Calculated properties

* Zn$_{2}$SnSiN$_{4}$ in Pc: PET-OMat-S+D3(BJ) (machine-learned potential) bulk elastic modulus 163 GPa
* SnGeSi$_{2}$O$_{8}$ in P1: DFT (PBE) formation energy from the elements -2.06 eV/atom
* Cu3Ti-type Cu$_{3}$Sn, (1 0 0) face, 4.3 Å thick layer: WC D(E) averaged from about 0.2 eV below to about 0.2 eV above E$_{F}$ 0.508 states/eV per atom
* Ga$_{4}$AlAs$_{4}$Sb in Imm2: DFT (PBE) (remark: doubtful: the gap is so narrow that the bands may be crossed or inverted) calculated E$_{g}$^dir 0.100 eV
* Hf$_{5}$NbC$_{6}$ in C2/m: PET-MAD-S 1.6 (machine-learned potential) lowest zone-center optical phonon frequency (negative if imaginary) 117.9 cm^-1
* Si$_{6}$CGe$_{5}$ in Cm, tin-for-silicon substitution (site 3 of 6), 1 out of 18: DFT (PBE) D(E) averaged from about 0.4 eV below to about 0.4 eV above E$_{F}$ 0.093 states/eV per atom
* CdI2-type MgI$_{2}$, isolated sheet, 1 ML: LDA+SOC calculated E$_{g}$^dir 3.471 eV
* TiAlC$_{2}$ in R$\bar{3}$m: DFT (LDA) (remark: doubtful: it includes the strain energy of another functional's geometry) formation energy from the elements -0.10 eV/atom
* NaLiNb$_{2}$O$_{6}$ in R3: DFT (PBEsol) a 5.339 angstrom, c-axis lattice parameter 13.81 angstrom
* Zr$_{2}$N in P4$_{2}$/mnm, oxygen-for-nitrogen substitution, 1 out of 8: MACE-MPA-0 (machine-learned potential) energy of substitution -1.59 eV
* ordered MoSe$_{1.75}$S$_{0.25}$, neutral vacant selenium site (site 1 of 3) in a sheet, 36-atom host supercell: DFT (PBEsol) (remark: doubtful) valence band maximum below the vacuum level 5.40 eV
* PtGe2 in Pnnm: optB86b-vdW calculated VBM–CBM gap 0.00 eV [experimental value: band gap 0 eV (metallic, no gap)]
* WMoSe$_{3}$Te, isolated sheet: DFT (PBE) calculated VBM–CBM gap 1.40 eV
* rock-salt LiCl in Fm-3m, (110) surface, 3.6 Å film: PBE+D3(BJ) specific surface energy 0.42 J/m²
* AgCuBr$_{2}$ in P3m1: DFT (LDA) (remark: doubtful: the gap is so narrow that the bands may be crossed or inverted) calculated E$_{g}$^dir 0.080 eV
* B-Nb2O5 in C2/c: DFT (PBE) calculated VBM–CBM gap 2.62 eV [experimental value: Nb2O5 (phase not stated): band gap 3.4 eV (approximate)]
* ordered Si$_{0.5}$Ge$_{0.5}$ in P$\bar{6}$m2: PBEsol0 calculated VBM–CBM gap 1.48 eV [experimental value: Si0.5Ge0.5 (alloy, amorphous): optical gap 1.43 eV (film, hydrogenated a-Si,Ge:H, about 50 at.% Ge, magnetron sputtered, Tauc plot)]
* LaYPd5Zn5 in P3m1, Ga substituting for Zn (site 3 of 3), 1 in 15: DFT (PBEsol) D(E) averaged from about 0.4 eV below to about 0.4 eV above E$_{F}$ 0.430 states/eV per atom
* rhombohedral GeSe, neutral vacant selenium site, supercell of 32 atoms, under germanium-rich conditions: DFT (r2SCAN) (remark: doubtful: it includes the strain energy of another functional's geometry) energy of formation 1.62 eV
* PbSnBr2I2 in R3m, neutral I vacancy (next to 3 Sn), 24-atom cell, from the pure elements: MACE-MPA-0 (machine-learned potential) (remark: doubtful: it includes the strain energy of another functional's geometry) energy of formation 1.86 eV
* WNiSi in Amm2: DFT (PBEsol) a 7.599 angstrom, b lattice parameter 4.798 angstrom, c-axis lattice parameter 8.018 angstrom
* ScPO$_{4}$ in I$\bar{4}$, (1 0 0) face, 14.3 Å thick layer: DFT (PBEsol) CBM depth below vacuum 4.02 eV
* tetragonal WSi$_{2}$ in I4/mmm, gallium-for-silicon substitution, 10% Ga-doped, under -0.5% (001) epitaxial strain: DFT (PBEsol) a 3.188 angstrom, c-axis lattice parameter 7.913 angstrom, average distance from the dopant site to its 10 nearest neighbors 2.637 angstrom, ΔV$_{atom}$/V$_{atom}$ 0.991 %
* Ta$_{2}$O$_{5}$ in Pmmn, (0 1 0) face, 13.1 Å thick layer: DFT (r2SCAN) specific surface energy 0.82 J/m²